First-principles data

With r²SCAN+rVV10, we obtain for Pt2Ti3Si4 (space group P3m1) a volume per atom of 16.4 A^3/atom.